Simulation summary

Crystal	Symmetry	Case	Functional	Remark	Result
alpha-cristobalite SiO2 (101) surface carrying 4.9 × 10¹⁴ single silanols/cm²	-	band of the O-H stretch of hydrogen-bonded OH bonded to Si (one mode per cell) at the reacting site after the step O-H* + Hf(NEt2)4 → O-Hf(NEt2)3* + HNEt2, 1.6 nm² cell	PBEsol	the product may have lower forms	avg. bond length (stretching bonds) 1.071 Å
reaction Ru(Me-amd)2(CO)2* → Ru(Me-amd)2(CO)* + CO* on Al-terminated RuAl(100) precovered with 4.3 C2H5 per nm²	-	1.61 nm² cell, Me-amd: N,N'-dimethylacetamidinate	optB88-vdW//rev-vdW-DF2	the same calculation in rev-vdW-DF2 missed its lab check on clean surfaces' barriers; it binds differently on the clean surface	transition-state energy relative to that on the clean surface, both referenced to the gas phase 2.23 eV
Te diffusion along the Σ11 (113)[1-10] symmetric tilt grain boundary in fcc Rh	-	-	r2SCAN	this method missed its lab check	Te_Rh–V_Rh pair migration barrier along [1-10] 1.25 eV; Te_Rh–V_Rh pair migration barrier along [33-2] 2.10 eV
unpassivated surface of amorphous Al2O3	-	etch step SF4(g) → F (on 1 Al) + SF3 (on 1 O) (SF4 breaking its S-F bond), 1.11 nm² cell	r2SCAN+rVV10	one patch of a glass that a learned potential made	ZPE(product) − ZPE(separated reactants) 0.03 eV
clean GaAs(110) slab	-	surface Ga atom (bonded to 3 As, and to N of the adsorbate; 0.2 Å below the adsorbate-free surface's top heavy atom) beside intact adsorbed SiMe2(NMe2)2, coverage 0.74 per nm²	r2SCAN ΔSCF on r2SCAN+rVV10 geometries	its lab check passed, but had no case like this	Ga 2p3/2 core-level shift with respect to the substrate line 0.10 eV; Ga 2p3/2 core-level shift excluding final-state screening, relative to the same line of the substrate -0.17 eV; screening component of the substrate-referenced gallium 2p3/2 binding-energy shift 0.27 eV
amorphous In-Ga oxide (In:Ga = 3:1)	-	O atom (of a hydroxyl; neighbours In at 2.29 Å (which has 6 O), In at 2.40 Å (6 O), In at 2.44 Å (6 O); H at 0.981 Å; 0.98 Å from the defect) at interstitial H (charge +1; as a hydroxyl; nearest metals In at 2.5 Å, In at 2.7 Å, In at 2.9 Å, In at 3.2 Å and In at 3.3 Å), 1 eV broadening, energy scale calibrated to ZnO's measured peak	r2SCAN with half a core hole	such values missed their lab check; a learned potential made the glass	O K-edge absorption onset at a cross section of 0.25 Mb 532.81 eV; O K-edge absorption centroid position in the 528–548 eV window 539.37 eV; energy of the 1st of 2 peaks in the oxygen K-edge X-ray absorption spectrum 535.2 eV; O K-edge absorption peak energy (2nd of 2 peaks) 539.6 eV
w-Al0.67Sc0.33N(0001) capacitor (Pt(111) electrodes, shorted, V = 0)	-	8 cation planes thick, ordered alloy with zigzag chains of the rarer cation, fcc Pt strained to fit the film, abrupt single-domain model, polarized from bottom to top, with one added H atom in the layer of cation plane 3 from the bottom, one per 55 Å², neutral cell, planes counted from the interface that the polarization points away from	r2SCAN+rVV10	not checked against measurements	mean Bader charge per cation in cation plane 7 2.23 e; mean Bader charge per cation in cation plane 8 2.18 e
(-111) surface of monoclinic ZrO2, originally clean, then Br-substituted (O replaced by 2 Br, 5.3 per nm²)	-	recoil ejection of ZrBr2 from the surface, kick along the outward normal to the group ZrBr2 as a whole, which has 2 Zr-O and 2 Zr-Br bonds to the surface and whose Zr lies 1.93 Å below the highest atom, 1.33 nm² cell at 0 K, one trajectory after a recoil of 12.04 eV, the departing fragment being the kicked atoms with any ligands that hung on them, less any that have broken away	r2SCAN molecular dynamics	may be off, as the trajectory didn't conserve energy well	maximum backward pull on the departing fragment 5.56 eV/Å; Δz of the departing fragment at the maximum restoring force 2.37 Å
indium(III) phosphide	F-43m	substitutional S on the P site at the In core of the Lomer edge dislocation, Burgers vector 1/2⟨110⟩, line along ⟨110⟩, glide plane (001), core structure: 5/7 ring, one defect per 16.7 Å of line	HSE06 on r2SCAN geometries	the same calculation in r2SCAN missed its lab check in Si; includes the potential of a charged line, which depends on the cell; the crystal between the cell's cores is strongly sheared	segregation energy to the dislocation for charge state +1, sign chosen so that positive means attraction 0.88 eV
Pbcn-phase Hf0.5Zr0.5O2 with Al and W substituting 12.5% and 6.25% of the cations, respectively	-	stress-free, one quasi-random Hf13Zr13Al4W2O64 cell	HSE06 on r2SCAN+rVV10 geometries	not checked against measurements	calculated energy gap (counting any defect levels) 3.98 eV
hydroxylated monoclinic HfO2(-111), with 2.3 terminal OH and 2.3 bridging OH per nm²	-	C atom (in C8H18HfO2; bonded to 3 H and C; one of 6 alike) of the adsorbed product of the step O-H* + O-Hf(OtBu)3* → (O)2Hf(OtBu)2* + tBuOH (earlier: Hf(OtBu)4 binds at O-H and loses OtBu as tBuOH), coverage 0.76 per nm²	r2SCAN on r2SCAN+rVV10 geometries	the product may have lower forms	net Bader charge of the carbon atom in the ground state -0.05 e; Bader charge on C in the core-hole state, including the charge of the hole -1.11 e; Bader electron gain ΔN of the adsorbate in response to core ionization (overestimates the transferred charge) 0.14; peak-to-peak variation of the initial-state carbon 1s shift among like atoms 0.26 eV
gallium(III) nitride	-	defect pair of Sn replacing Ga and a N vacancy defect, charge +1, spin 1/2, about C1 symmetry, nucleus: N with 3 Ga at 1.95 Å and 1 Sn at 2.10 Å, 5.05 Å from the atom with the most spin	r2SCAN on HSE06 geometries	-	e²Qq/h (¹⁴N) 0.65 MHz; net spin within the atom's Voronoi cell 0.048 electrons
4H-carborundum	P6_3mc	defect pair of Ga replacing Si and Sc replacing Si, 4H polytype, charge -1, spin 1/2, on the hexagonal site of Si and the quasi-cubic site of Si, about Cs symmetry, nucleus: C with 4 Si at 1.87 to 1.90 Å, 2.82 Å from the atom with the most spin, mean of 2 alike	HSE06	-	¹³C isotropic hyperfine parameter a_iso 14.0 MHz; dipolar ¹³C hyperfine coupling constant T (A∥ = a_iso + 2T) 6.30 MHz; net spin within the atom's Voronoi cell 0.055 electrons; Ns↑ − Ns↓ in the atom's PAW sphere 0.003 electrons; p contribution to the site's PAW-sphere spin magnetisation 0.033 electrons
amorphous In-Ga mixed oxide with a molar In-to-Ga ratio of 2:1	-	O atom (neighbours Ga at 2.03 Å (which has 6 O), Ga at 2.03 Å (5 O), In at 2.21 Å (6 O), In at 2.21 Å (6 O)), defect-free, quenched sample 2, 1 eV broadening, energy scale calibrated to ZnO's measured peak	r2SCAN with half a core hole	such values missed their lab check; a learned potential made the glass	O K-edge absorption onset at a cross section of 0.25 Mb 531.79 eV; O K-edge absorption centroid position in the 528–548 eV window 539.05 eV; energy of the 1st of 3 peaks in the oxygen K-edge X-ray absorption spectrum 534.7 eV; O K-edge absorption peak energy (2nd of 3 peaks) 538.7 eV; O K-edge absorption peak energy (3rd of 3 peaks) 540.8 eV
gaseous OSiMe3	-	name: trimethylsiloxyl radical	G0W0@ωB97X-D3(BJ)//ωB97X-D3(BJ)	not checked against measurements	binding energy of occupied level 7, counted from the highest, with levels of like energy grouped 13.1 eV; binding energy of occupied level 8, counted from the highest, with levels of like energy grouped 13.8 eV; binding energy of occupied level 9, counted from the highest, with levels of like energy grouped 13.9 eV; binding energy of occupied level 10, counted from the highest, with levels of like energy grouped 14.2 eV; binding energy of occupied level 11, counted from the highest, with levels of like energy grouped 14.5 eV; binding energy of occupied level 12, counted from the highest, with levels of like energy grouped 14.8 eV
restructured, hydroxylated h-La2O3(0001) surface bearing OH, after OH-to-Br exchange at 7.5 sites per nm²	-	1.20 nm² cell	r2SCAN+rVV10	a rebuilt layer, which a real surface needn't reach; from a provisional projection	average ICOHP of the intact La–O back bonds before surface modification (lifted surface La bonded to 2 added Br) -3.43 eV; average ICOHP of the intact La–O back bonds after modification for a lifted surface La atom bonded to 2 added Br -4.06 eV